crystal & space group & functional & largest atomic moment [μB] & magnetisation [T] & lead of parallel spins over the best other order [meV per magnetic atom] \\
\hline
Na2NiPdF6 & Pc & r2SCAN+U & 1.73 & 0.00 & -83.4 \\
MnSiO2(OH)2 & P42cm & PBE & 3.92 & 0.00 & -24 \\